First-principles data

| Compound | Symmetry | Functional | Highest zone-centre vibrational wavenumber excluding the longitudinal-optical (LO) shift [1/cm] |
|---|---|---|---|
| orthorhombic trinickel boride (Ni3B) | Pnma, orthorhombic | r2SCAN | 653 |
| YGa6 | P4/nbm | r2SCAN | 263 |